crystal	symmetry	case	functional	result
TiTa$_2$NbCo$_8$	Pmm2, No. 25	$\mathrm{Va_{Co}}^{×}$ (site 1 of 4), periodic cell with 24 atoms	DFT (PBEsol)	N(E) within ~0.4 eV of E$_F$ 1.413 states/eV per atom; near-E$_F$ spin polarization -3.48 %; net spin magnetization integrated over the cell 1.824 μB; maximum local spin moment 0.270 μB
Pt$_7$Ag$_4$	C2/m, No. 12	-	HISS	N(E) within ~0.4 eV of E$_F$ 0.516 states/eV per atom
La$_2$Y$_2$Sn$_2$O	I4/mmm, No. 139	-	DFT (PBEsol)	N(E) within ~0.4 eV of E$_F$ 0.796 states/eV per atom
intermetallic Sc4IrBi2	C2/c	Pt_{Ir} center, 1 in 4	DFT (r2SCAN)	N(E) within ~0.4 eV of E$_F$ 0.610 states/eV per atom
Ta3NbP4	Imm2	-	r2SCAN+SOC	N(E) within ~0.4 eV of E$_F$ 0.186 states/eV per atom
Sc$_9$Al$_3$N$_2$	P$\bar{3}$m1, No. 164	$\mathrm{Va_{Sc}}^{×}$ (13-fold site), periodic cell with 28 atoms	DFT (r2SCAN)	N(E) within ~0.4 eV of E$_F$ 0.675 states/eV per atom
LaNi$_4$Au	P$\bar{6}$m2, No. 187	$\mathrm{Va_{Ni}}^{×}$ (6-fold site), periodic cell with 36 atoms	DFT (PBEsol)	N(E) within ~0.4 eV of E$_F$ 1.033 states/eV per atom; near-E$_F$ spin polarization -20.90 %; net spin magnetization integrated over the cell 4.498 μB; maximum local spin moment 0.236 μB
Zr$_7$C$_2$N$_5$	P$\bar{1}$, No. 2	$\mathrm{Va_{Zr}}^{×}$ (next to 3 C and 3 N), periodic cell with 28 atoms	HISS	N(E) within ~0.4 eV of E$_F$ 0.178 states/eV per atom
B2CV6	R-3	-	SCAN	N(E) within ~0.4 eV of E$_F$ 0.712 states/eV per atom
NbWV$_2$S$_8$	Pmm2, No. 25	-	OFR2	N(E) within ~0.4 eV of E$_F$ 0.370 states/eV per atom; near-E$_F$ spin polarization -26.81 %; maximum local spin moment 1.155 μB
ZrTi$_5$Co$_4$Si$_6$	Amm2, No. 38	-	DFT (r2SCAN)	N(E) within ~0.4 eV of E$_F$ 0.729 states/eV per atom; alloy formation enthalpy from the Cmcm parent compounds Zr$_3$Co$_2$Si$_3$ and Ti$_3$Co$_2$Si$_3$ 7.135 meV atom⁻¹
TaMo$_{15}$	Pm$\bar{3}$m, No. 221	$\mathrm{H_{i}}^{×}$, periodic cell with 32 atoms	DFT (r2SCAN)	N(E) within ~0.4 eV of E$_F$ 0.560 states/eV per atom